compound  symmetry  method  energy of formation [eV per atom]
KPd$_{2}$Se$_{3}$  R-3m  r2SCAN+rVV10  -0.68
Cs$_{5}$RbZnFeO$_{5}$  Cm  r2SCAN+U  -1.42